Crystal & System & Theory & Remark & ε(0/-1) − E_VBM (monolayer WS2) [eV] & (0/-1) transition level below the conduction band minimum of monolayer WS2 [eV] & (0/-1) charge transition level above the VBM of amorphous HfO2 [eV] & CTL (0/-1) depth below the a-HfO2 CBM [eV] \\
\hline
interstitial H defect in the near-interface region of an amorphous HfO2/monolayer WS2 stack & interface 1, 0.4 Å deep in monolayer WS2, binds 1 O when in charge state +1 and 1 Hf when in charge state -1 & HSE06+D3(BJ) & one site in one model; a metastable level; its depth differs with its charge; this method missed its lab check & 0.54 & 1.53 & 1.79 & 3.76 \\